Computed values

According to DFT-r2SCAN, rhombohedral Pt₂Hg₃ (R3̄c) has a formation energy per atom of 0.03 eV per atom.

At the DFT-r2SCAN level, LiRh5In4 (C2/m) shows a volume per atom of 15.8 A^3/atom.

At the r2SCAN+rVV10 level, rhombohedral Cs₂InGaF₆ (R3̄m) shows a volumetric mass density of 4.67 g cm⁻³, an energy relative to competing phases of 78 meV per atom and an atomization energy per atom of 4.05 eV per atom.

According to DFT (LDA), the (110) surface of YPd4HgCd (Cmmm) has a surface energy γ of 1.60 J/m².

According to DFT-r2SCAN, Zr₂InN MAX phase has a volume per atom of 17.5 A^3/atom.

At the DFT-r2SCAN level, orthorhombic GdBS₃ (Pna2₁) shows a formation energy per atom of -1.43 eV per atom.

At the DFT-HSE06 level, beta-Zn(OH)Cl shows a calculated direct gap E_g^dir of 5.40 eV.

At the HSEsol level, triclinic Cs₈Ta₇ReSi₈S₄₀ (P1) shows a volume per atom of 25.8 A^3/atom.

According to r2SCAN+rVV10, orthorhombic Cu₂MgSiTe₄ (Pmn2₁) has a G-modulus of 20 GPa and a Young's modulus E of 50 GPa.

At the DFT-r2SCAN level, orthorhombic La₆Cu₅Sb₈(012) surface (P222₁) shows a surface energy γ of 0.96 J/m².

According to DFT-r2SCAN, orthorhombic germanium dioxide (Pbcn) has an energy relative to competing phases of 26 meV per atom.

At the DFT-r2SCAN level, Ca14Ac7P6NI28 (P1) shows a volume per atom of 39.4 A^3/atom.

According to DFT-r2SCAN, RbZr2N3 (P-3m1) has a G-modulus of 80 GPa and a Young's modulus E of 200 GPa.

According to DFT-HSE06, triclinic Sr₃Sn₂Se₅ (P1) has a calculated VBM–CBM gap of 1.19 eV.

According to r2SCAN+rVV10, trigonal In₃N₂ (P3m1) has a formation energy per atom of -0.09 eV per atom.

According to DFT-HSE06, monoclinic BaMg₂CdGa₂Ge₂O₁₀F₂ (C2) has a formation energy per atom of -2.35 eV per atom.

According to DFT-r2SCAN, a neutral vacant manganese site (Va_Mn) in orthorhombic MnCo₃Si₆ (Immm) has a ΔM_tot per vacancy of 0.00 μB.

At the r2SCAN+rVV10 level, Sr3Th6Sn2Bi3Sb4 (P31m) shows a B_0 of 58 GPa.

At the RPBE level, the (001) surface of SrTiN2 (P4/nmm) shows an adsorption energy of atomic carbon at the GGA-RPBE level of 3.11 eV.

According to DFT-r2SCAN, LiNi5Sn3 (P6322) has a G-modulus of 51 GPa and a Young's modulus E of 137 GPa.

At the DFT-r2SCAN level, monoclinic TlMgB₅O₁₀(111̄) surface (P2₁/c) shows an IP of 6.08 eV.

At the DFT-r2SCAN level, hexagonal Hf₂W₃Al(213̄0) surface (P6₃/mmc) shows a surface energy γ of 2.81 J/m².

At the r2SCAN+rVV10 level, hexagonal TlBi₂(202̄1) surface (P6/mmm) shows a surface energy γ of 0.45 J/m².

According to r2SCAN+rVV10, cubic Ac₃Te₂Se₂ (I2₁3) has a volume per atom of 32.2 A^3/atom.